Computed values

We ran PBE+D3(BJ) on WMoS2Te2 [P-6m2, #187] and found that its lattice parameter a is 3.302 Å, its cell length c is 12.95 Å, its ρ is 8.132 g/cm^3 and its mean nearest-neighbour distance is 2.563 Å.

When RbHgF3 [Pm-3m, #221] (+2% isotropic strain within the (001) plane) is calculated with DFT-PBE, the ρ is 5.612 g/cm^3, the mean nearest-neighbour distance is 2.512 Å, the shortest F nearest-neighbour distance is 2.280 Å, the distance from fluorine to the furthest atom in its first coordination sphere is 2.359 Å and the strain component in the direction normal to (001) is -1.415 %.